Simulation summary

* NbW3Mo2 (P4/mmm), Hf substituting for W (next to 8 W), 1 in 12: DFT-HSE06 density of electronic states g(E) within roughly 0.4 eV on either side of the Fermi level 0.349 states/eV per atom